hexagonal Co3N, +0.75% uniaxial strain along [0001] by rMGGAC -> total magnetic moment per atom 0.97 Bohr magnetons per atom
TaMnTe4 [P2/m] by r2SCAN+rVV10 -> ρ 7.399 g/cc, average nearest-neighbor distance 2.759 Å, unit cell dimension a 6.502 Å, cell parameter along the b axis 3.801 Å, cell parameter along the c axis 6.777 Å, interaxial angle β in the conventional cell 90.53 deg
ordered FeAl0.5Ga1.5 [C2] by DFT (r2SCAN) -> formation energy per atom 0.00 eV atom⁻¹
NaBiSn2O6 [Imm2] by DFT (r2SCAN) (remark: without LO-TO splitting) -> maximum zone-center phonon frequency (no LO-TO splitting) 737 cm⁻¹
Ag2In2Se3S [C2] by PET-OMat-S (machine-learned potential) -> shear modulus (VRH average) 14.83 GPa, Young's modulus E in the Hill approximation 40.10 GPa, ω_max(Γ) of the simulation cell 278.5 cm⁻¹, mixing energy relative to AgInSe2 and AgInS2 in the I-42d structure 1.491 meV atom⁻¹, VRH Poisson's ratio 0.352, longitudinal sound speed in the polycrystalline material 3.496 km/s
AgZnIn2 [Amm2] by rev-vdW-DF2 -> density of states within about 0.2 eV of the Fermi energy 0.326 states/eV per atom, average v_F 11.41 10⁵ m/s
MgNi3Sc4 [Im-3m] by DFT (r2SCAN) -> density of states within about 0.4 eV of the Fermi energy 0.649 states/eV per atom, shear modulus (VRH average) 50.91 GPa, Young's modulus E in the Hill approximation 129.2 GPa, ω_max(Γ) of the simulation cell 388.3 cm⁻¹, mixing energy relative to MgSc and NiSc in the Pm-3m structure 101.6 meV atom⁻¹, VRH Poisson's ratio 0.269
Ti4NbCo5 [P4/mmm], at 4.5 GPa by DFT (r2SCAN) -> density of states within about 0.2 eV of the Fermi energy 0.582 states/eV per atom, electron spin polarization in an energy window around E_F 63.15 %, highest spin moment of any atom 1.527 μB
ZnPbBr4 [P2/m] by r2SCAN+D3(BJ) -> unit cell dimension a 6.264 Å, cell parameter along the b axis 3.951 Å, cell parameter along the c axis 7.314 Å, ρ 5.439 g/cc, average nearest-neighbor distance 2.712 Å, average distance from Zn to its 6 nearest neighbors 2.659 Å
LaO2 [Fm-3m] by DFT-PBEsol -> volume per atom 15.2 Å³/atom
WAl [P4/nmm] by DFT-PBEsol -> Θ_D (elastic) 423.0 K
Rh3PtAl4 [Pmmm] by MACE-MPA-0 (machine-learned potential) -> volume per atom 13.8 Å³/atom